First-principles data

1. Au2Ge2Sr (space group I4/mmm): DFT (r2SCAN) calculated E_gap with SO coupling 0.00 eV
2. Br4NaY (space group P2/m): r2SCAN+rVV10 distance to the convex hull 15 meV per atom, cohesion energy 3.91 eV/atom, theoretical density 3.80 g/cm3
3. Co2TaAl (space group Fm-3m): DFT (r2SCAN) single-crystal elastic constant C11 334 GPa, single-crystal elastic constant C12 155 GPa, single-crystal elastic constant C44 147 GPa
4. Ce2Cu2O2TeSe (space group P4mm): DFT (r2SCAN) number of electrons in occupied 5d states per Ce atom 1.3, occupied Ce 5d band center relative to the valence band maximum -5.05 eV, number of electrons in occupied 4f states per Ce atom 1.2, occupied Ce 4f band center relative to the valence band maximum -0.61 eV, number of electrons in occupied 3d states per Cu atom 9.8, occupied Cu 3d band center relative to the valence band maximum -3.11 eV
5. Cr2FeIr (space group Immm): DFT (r2SCAN) average partial charge on chromium by Bader partitioning 0.65 e, average partial charge on iron by Bader partitioning 0.21 e, average partial charge on iridium by Bader partitioning -1.50 e
6. PrHf3F15 (space group R3m): r2SCAN shifted to the HSE06 gap (remark: 4f levels left out) direct absorption onset at α = 1 μm⁻¹ 9.24 eV, calculated blueshift of the absorption onset from the bandgap 0.03 eV, direct absorption onset at α = 10 μm⁻¹ 9.43 eV, direct absorption coefficient at 589 nm 0.00 per μm, ideal solar conversion efficiency of a 0.5 micron thick PV cell without phonon-assisted absorption 0.0 %
7. CsKSe2SnTe (space group P-1), Sn-119 Moessbauer spectrometry: r2SCAN+rVV10 tin isomer shift referenced to SnO2 or CaSnO3 1.62 mm/s, ΔEQ(Sn) -1.18 mm/s, Vzz(Sn) 12.9 ×10²¹ V/m², asymmetry parameter of the electric field gradient at Sn 0.82
8. CoCu3O16P4 (space group Pm): r2SCAN+U first-order pressure coefficient of the electronic gap -14.9 meV/GPa, calculated change in band gap per unit volumetric strain 0.57 eV, calculated dE_g^dir/d ln V 0.54 eV, slope of ln(magnetic moment) vs. ln(volume) -0.01, bulk modulus −V(∂P/∂V) 38.3 GPa
9. MoPd6Cu (space group P4/mmm): DFT (r2SCAN) number of electrons in occupied 4d states per Mo atom 5.0, centroid of the occupied Mo 4d PDOS (EF = 0) -3.13 eV, number of electrons in occupied 4d states per Pd atom 9.3, centroid of the occupied Pd 4d PDOS (EF = 0) -3.04 eV, number of electrons in occupied 3d states per Cu atom 9.8, centroid of the occupied Cu 3d PDOS (EF = 0) -1.92 eV
10. Ag4ScZr (space group P4/mmm): DFT (r2SCAN) cell volume per atom 19 Å³ per atom
11. MgO12Pb4Ti2W (space group I4/mmm): hybrid DFT (HSE06) calculated band gap 3.1 eV
12. CoGaLaZn2 (space group P4/mmm): DFT (r2SCAN) m(La) 0.10 Bohr magnetons, m(Co) 0.78 Bohr magnetons
13. K3O3Rh (space group P-1): DFT (r2SCAN) mean Bader basin volume V_Bader of K 20.4 Å³, mean Bader basin volume V_Bader of Rh 23.8 Å³, mean Bader basin volume V_Bader of O 17.7 Å³
14. K2NpO5Rb (space group Immm): DFT (r2SCAN) number of electrons in occupied 4p states per Rb atom 6.0, occupied Rb 4p band center relative to the valence band maximum -9.66 eV, number of electrons in occupied 3p states per K atom 6.0, occupied K 3p band center relative to the valence band maximum -12.23 eV, number of electrons in occupied 6d states per Np atom 1.8, occupied Np 6d band center relative to the valence band maximum -3.14 eV
15. Au2Cu3 (space group Immm): DFT (r2SCAN) Im ε_inter at ħω = 0.5 eV 63, Im ε_inter at ħω = 0.75 eV 42, Im ε_inter at ħω = 1 eV 15, Im ε_inter at ħω = 1.25 eV 7.8, Im ε_inter at ħω = 1.5 eV 4.6, Im ε_inter at ħω = 2 eV 8.8
16. AlGa2S6Sc (space group C2/c): r2SCAN shifted to the HSE06 gap zero-frequency electronic refractive index 2.48, ε∞ 6.13, refractive index at 589 nm 2.62, Δn(λ → ∞) 0.051, birefringence at 589 nm 0.045, direct absorption onset at α = 1 μm⁻¹ 2.66 eV
17. CsEuO3Zn (space group Cmcm): DFT (r2SCAN) magnetization 0.62 T
18. F2O2Rb3 (space group Immm): DFT (r2SCAN) mean Bader basin volume V_Bader of Rb 26.2 Å³, mean Bader basin volume V_Bader of O 16.4 Å³, mean Bader basin volume V_Bader of F 19.0 Å³
19. CoNbTi3 (space group C2/m): DFT (r2SCAN) magnetization 0.078 T, spin polarization at the Fermi level 8 %
20. C2H7N7 (space group Pnma): r2SCAN+rVV10 single-crystal elastic constant C11 28.4 GPa, single-crystal elastic constant C12 -0.2 GPa, single-crystal elastic constant C13 26.8 GPa, single-crystal elastic constant C22 21.0 GPa, single-crystal elastic constant C23 2.5 GPa, single-crystal elastic constant C33 49.6 GPa
21. BrTeU (space group Pmmn): r2SCAN+rVV10 heat of formation -1.3 eV/atom
22. Al2Pd4Ti3 (space group C2/m): DFT (r2SCAN) shear modulus μ 41.3 GPa, Young's modulus E 114 GPa, negative ratio of transverse to axial strain 0.38, theoretical density 7.58 g/cm3, bulk modulus −V(∂P/∂V) 157 GPa, universal anisotropy index (5G_V/GR + KV/KR − 6) 6.8
23. AsBiO5Ti (space group P-1): hybrid DFT (HSE06) calculated band gap 3.4 eV
24. Cr2LaO8Sr3 (space group Amm2): r2SCAN+U first-order pressure coefficient of the electronic gap -7.5 meV/GPa, calculated change in band gap per unit volumetric strain 1.13 eV, slope of ln(magnetic moment) vs. ln(volume) 0.27, bulk modulus −V(∂P/∂V) 151 GPa